Simulation summary

Cs2CdS2O6 in R-3m; PBEsol; B_0 36 GPa